{"compound": "InGaZnO4 in a low-density amorphous state at 4.75 g/cm³", "system": "Zn atom (bonded to 3 O at 1.91 to 1.95 Å), defect-free, melt-quenched sample 8", "method": "LAK on r2SCAN geometries", "remark": "such values missed their lab check; a learned potential made the glass", "electric quadrupole interaction constant C_Q(⁶⁷Zn) [MHz]": 46.3}